Calculated properties

interstitial O in amorphous In-Ga-Zn oxide (In:Ga:Zn = 3:1:1), at a site where it rests at charge 0 as a peroxide ion, with O bonded to In at 2.11 Å, In at 2.11 Å, and O bonded to Zn at 2.06 Å, In at 2.15 Å | DFT (r2SCAN) (remark: a learned potential made the glass; not checked against measurements, and a related check on crystals missed; a single hole may be bound too weakly; one site in one model; a lower form of another sort isn't counted) | effective U parameter (correlation energy) -0.50 eV
interstitial O2 molecule in InGaZnO4 (amorphous), at a site beside a void where it rests at charge 0 as a triplet O2 molecule, with O bonded to Zn at 2.47 Å, and O bonded to In at 2.52 Å, In at 2.59 Å | HISS (remark: a learned potential made the glass; not checked against measurements, and a related check on crystals missed; one site in one model) | effective U parameter (correlation energy) 0.19 eV
self-trapped holes (a peroxide at charge +2) in amorphous In-Ga-Zn oxide (In:Ga:Zn = 4:2:3), on atoms within a few Å of an O site at the top of the valence band, originally bonded to In at 2.10 Å, In at 2.11 Å, In at 2.17 Å, Zn at 2.34 Å | HISS (remark: a learned potential made the glass; not checked against measurements, and a related check on crystals missed; a single hole may be bound too weakly; one site in one model) | effective U parameter (correlation energy) -0.43 eV
interstitial H near the interface of nitrided SiO2 on the polar faces of 4H-SiC, 1.2 Å into the amorphous SiO2 from interface 2, the C face, (000-1), of 4H-SiC against nitrided SiO2, bonded to 1 N at charge +1, bonded to 1 O at charge -1 | hybrid DFT (HSE06) (remark: one site in one model; the H stays a proton, with its electrons on the stack's own atoms; its depth differs with its charge; this method missed its lab check) | spacing of the (q/q−1) and (q+1/q) charge transition levels, U_eff = ε(q/q−1) − ε(q+1/q), at q = 0 -0.55 eV
one N atom replacing one O atom in amorphous In-Ga-Zn oxide (In:Ga:Zn atomic ratio 1:4:1), O site originally coordinated by Ga (1.82 Å), Zn (1.96 Å) and In (2.08 Å) | DFT (r2SCAN) (remark: a learned potential made the glass; not checked against measurements, and a related check on crystals missed; a single hole may be bound too weakly; one site in one model) | effective U parameter (correlation energy) 1.22 eV
interstitial O in amorphous In-Zn oxide (In:Zn = 1:1), at a site where it rests at charge 0 as a peroxide ion, with O bonded to Zn at 2.02 Å, In at 2.24 Å, and O bonded to In at 2.19 Å, In at 2.32 Å | HISS (remark: a learned potential made the glass; not checked against measurements, and a related check on crystals missed; a single hole may be bound too weakly; one site in one model; includes a lasting rearrangement of the glass) | effective U parameter (correlation energy) -1.38 eV
an interstitial O2 molecule in amorphous In-Zn oxide (In:Zn = 1:5), at a site beside a void where it rests at charge 0 as a triplet O2 molecule, with O bonded to no metal, and O bonded to Zn at 2.27 Å | DFT (r2SCAN) (remark: a learned potential made the glass; not checked against measurements, and a related check on crystals missed; one site in one model) | effective U parameter (correlation energy) -0.05 eV
nitrogen vacancy near the interface of silicon (001) with Si3N4, layer: amorphous Si3N4, distance from interface 2: 0.2 Å, bonded atoms: 3 Si | hybrid DFT (HSE06) (remark: one site in one model; a nearby site is lower; a lower state of another sort isn't counted; this method missed its lab check) | spacing of the (q/q−1) and (q+1/q) charge transition levels, U_eff = ε(q/q−1) − ε(q+1/q), at q = +2 -0.08 eV | spacing of the (q/q−1) and (q+1/q) charge transition levels, U_eff = ε(q/q−1) − ε(q+1/q), at q = +1 0.64 eV | spacing of the (q/q−1) and (q+1/q) charge transition levels, U_eff = ε(q/q−1) − ε(q+1/q), at q = 0 0.08 eV
N on O's site in amorphous Ga2O3, at an O site originally bonded to Ga at 1.82 Å, Ga at 1.91 Å, Ga at 1.95 Å | hybrid DFT (HSE06) (remark: a learned potential made the glass; not checked against measurements, and a related check on crystals missed; a single hole may be bound too weakly; one site in one model) | effective U parameter (correlation energy) 0.38 eV
N on O's site in amorphous In-Ga-Zn oxide (In:Ga:Zn = 3:2:1), at an O site originally bonded to Ga at 1.98 Å, Ga at 2.11 Å, In at 2.12 Å, In at 2.19 Å | HISS (remark: a learned potential made the glass; not checked against measurements, and a related check on crystals missed; a single hole may be bound too weakly; one site in one model) | effective U parameter (correlation energy) 0.30 eV
an interstitial O2 molecule in amorphous In-Ga-Zn oxide (In:Ga:Zn = 1:1:4), at a site beside a void where it rests at charge 0 as a triplet O2 molecule, with O bonded to Zn at 2.48 Å, and O bonded to no metal | DFT (r2SCAN) (remark: a learned potential made the glass; not checked against measurements, and a related check on crystals missed; one site in one model) | effective U parameter (correlation energy) 0.16 eV
interstitial Hf near the interface of monoclinic HfO2(001) on amorphous SiO2, 1.1 Å into the amorphous SiO2 from interface 2, bonded to 5 O at charge +4, bonded to 6 O at charge -2 | HISS (remark: one site in one model; includes a wider rearrangement of the stack; the defect moves or rebonds away from this site; not converged with the cell's size; the same calculation in HSE06 missed its lab check) | spacing of the (q/q−1) and (q+1/q) charge transition levels, U_eff = ε(q/q−1) − ε(q+1/q), at q = +3 -1.38 eV
interstitial H near Si3N4-covered polar faces of GaN, 0.0 Å into the amorphous Si3N4 from interface 2, the N face, (000-1), of GaN against Si3N4, bonded to 1 N at charge +1, bonded to 1 N at charge -1 | DFT (r2SCAN) (remark: one site in one model; the defect moves or rebonds away from this site; the H stays a proton, with its electrons on the stack's own atoms; the same calculation in HSE06 missed its lab check) | spacing of the (q/q−1) and (q+1/q) charge transition levels, U_eff = ε(q/q−1) − ε(q+1/q), at q = 0 -2.40 eV
N-doped amorphous In-Ga-O (one N_O, In:Ga = 2:1), in place of an O atom that was bonded to four In atoms at 2.14, 2.16, 2.20 and 2.38 Å | DFT (r2SCAN) (remark: a learned potential made the glass; not checked against measurements, and a related check on crystals missed; a single hole may be bound too weakly; one site in one model) | effective U parameter (correlation energy) -0.35 eV
N on O's site in amorphous In-Zn oxide (In:Zn = 1:2), at an O site originally bonded to Zn at 1.88 Å, Zn at 1.92 Å, Zn at 1.94 Å, Zn at 2.12 Å | DD-PBE0 (remark: a learned potential made the glass; not checked against measurements, and a related check on crystals missed; a single hole may be bound too weakly; one site in one model) | effective U parameter (correlation energy) 0.31 eV
interstitial H near the SiO2/Si(110) interface, bonded to 1 O (charge +1) or 1 Si (charge -1), 0.0 Å into Si from interface 2 | TASK (remark: one site in one model; its depth differs with its charge; the same calculation in HSE06 missed its lab check) | spacing of the (q/q−1) and (q+1/q) charge transition levels, U_eff = ε(q/q−1) − ε(q+1/q), at q = 0 -0.20 eV